Calculated properties

Calculations on Pd2Ag [Cmcm] (at 8 GPa) with GGA-PBEsol yield a volume of 14.5 Å^3/atom.